Calculated properties

[r²SCAN] Ca3RhBi3 in P-6m2: density = 6.87 g/cm³, energy above competing phases = 113 meV/atom, cohesive energy = 3.37 eV/atom, states at Fermi level = 0.54 per eV per atom
[r2SCAN+rVV10] monoclinic cobalt diantimonide, without spin polarization: density = 8.44 g/cm³, cohesive energy = 3.64 eV/atom, states at Fermi level = 0.104 per eV per atom [expt.: CoSb2 (arsenopyrite, P21/c): density 8.37 g/cm³ (298 K)]
[r²SCAN] FeGa2Sn in P-4: density = 6.65 g/cm³, energy above competing phases = 70 meV/atom, cohesive energy = 3.41 eV/atom, states at Fermi level = 0.28 per eV per atom
[r²SCAN] Au2ZnGa3 in P4/nmm: density = 9.90 g/cm³, energy above competing phases = 10 meV/atom, cohesive energy = 3.00 eV/atom, states at Fermi level = 0.33 per eV per atom
[r2SCAN+rVV10] Fe4VSe5 in P21/m: density = 5.45 g/cm³, energy above competing phases = 53 meV/atom, cohesive energy = 4.29 eV/atom, states at Fermi level = 0.20 per eV per atom
[LAK] black zinc diphosphide: density = 3.46 g/cm³, energy above competing phases = -153 meV/atom [expt.: density 3.55 g/cm³ (β, monoclinic)]
[r²SCAN] Lu3CuO5 in R-3: density = 9.14 g/cm³, energy above competing phases = 117 meV/atom, cohesive energy = 6.64 eV/atom
[r²SCAN] Nb3C3Sb in R3m: density = 8.04 g/cm³, energy above competing phases = 365 meV/atom, cohesive energy = 6.57 eV/atom, states at Fermi level = 0.33 per eV per atom
[r²SCAN] HfAgSn2 in P4/mmm: density = 9.21 g/cm³, energy above competing phases = 134 meV/atom, cohesive energy = 4.00 eV/atom, states at Fermi level = 0.36 per eV per atom
[r²SCAN] Mn2BN in P-6m2: density = 7.05 g/cm³, energy above competing phases = 610 meV/atom, cohesive energy = 4.44 eV/atom, states at Fermi level = 0.49 per eV per atom
[r2SCAN+U] FeScRuO5 in Cmc21: density = 4.81 g/cm³, energy above competing phases = 126 meV/atom
[r2SCAN+rVV10] Ti3NbP5 in P21/m: density = 4.68 g/cm³, energy above competing phases = 163 meV/atom, cohesive energy = 5.35 eV/atom, states at Fermi level = 0.66 per eV per atom
[r²SCAN] As7TeO20 in C2: density = 4.40 g/cm³, energy above competing phases = 34 meV/atom, cohesive energy = 3.94 eV/atom
[r2SCAN+rVV10] Cu3AlAs2 in C2/m: density = 6.00 g/cm³, energy above competing phases = 34 meV/atom, cohesive energy = 3.88 eV/atom, states at Fermi level = 0.17 per eV per atom
[r²SCAN] Cu2RuO5 in P1: density = 6.30 g/cm³, energy above competing phases = 60 meV/atom, cohesive energy = 4.33 eV/atom, states at Fermi level = 0.11 per eV per atom
[r²SCAN] FeNiAs2 in P21/m: density = 7.73 g/cm³, energy above competing phases = 38 meV/atom, cohesive energy = 3.94 eV/atom, states at Fermi level = 0.46 per eV per atom
[r²SCAN] Ta3Mn3C in I41md: density = 12.21 g/cm³, energy above competing phases = 20 meV/atom, cohesive energy = 6.20 eV/atom, states at Fermi level = 0.37 per eV per atom
[r2SCAN+rVV10] Cd3SnP2S2 in I-42d: density = 4.81 g/cm³, energy above competing phases = 1 meV/atom, cohesive energy = 3.06 eV/atom
[r²SCAN] Ta2NbO8 in Cmm2: density = 6.15 g/cm³, energy above competing phases = 120 meV/atom, cohesive energy = 6.87 eV/atom, states at Fermi level = 0.25 per eV per atom
[r²SCAN] SrTaSO7 in P1: density = 4.95 g/cm³, energy above competing phases = 173 meV/atom, cohesive energy = 5.62 eV/atom
[r2SCAN+rVV10] InAlNbTe5 in P-1: density = 5.47 g/cm³, energy above competing phases = 36 meV/atom, cohesive energy = 3.67 eV/atom, states at Fermi level = 0.18 per eV per atom
[r²SCAN] V5O6 in P3112: density = 5.25 g/cm³, energy above competing phases = 6 meV/atom, cohesive energy = 6.13 eV/atom
[r²SCAN] Mo5Si2 in C2/c: density = 8.78 g/cm³, energy above competing phases = 41 meV/atom, cohesive energy = 5.66 eV/atom, states at Fermi level = 0.47 per eV per atom
[PBEsol] yttrium dititanate in C2/m: density = 4.00 g/cm³, energy above competing phases = 45 meV/atom [expt.: Y2Ti2O7 (Fd-3m): density 5030 kg/m³]
[r²SCAN] BaCu3O4 in Cmmm: density = 5.45 g/cm³, cohesive energy = 4.44 eV/atom
[r²SCAN] MnFeAl2 in Pmmm: density = 5.17 g/cm³, energy above competing phases = 29 meV/atom, cohesive energy = 4.04 eV/atom, states at Fermi level = 0.40 per eV per atom
[r2SCAN+rVV10] Mg3ZrO5 in C2/m: density = 4.61 g/cm³, energy above competing phases = 42 meV/atom, cohesive energy = 6.10 eV/atom
[r2SCAN+U] Fe5Ga3O12 in Cm: density = 5.18 g/cm³, energy above competing phases = 32 meV/atom
[r2SCAN+U] AuHfTiO5 in Pbcn: density = 8.24 g/cm³, energy above competing phases = 44 meV/atom
[r2SCAN+rVV10] Zr2SnO6 in Pc: density = 6.24 g/cm³, energy above competing phases = 36 meV/atom, cohesive energy = 6.76 eV/atom
[r2SCAN+U] TiV2O5 in P-1: density = 4.60 g/cm³ [expt.: TiV2O5 (berdesinskiite, C2/c): density 4.536 g/cm³ (from X-ray cell)]
[r2SCAN+U+rVV10] V2WO7 in P-1: density = 6.29 g/cm³, energy above competing phases = 20 meV/atom [expt.: V2WO7 (monoclinic, C2): density 5.41 g/cm³ (directly measured, not X-ray)]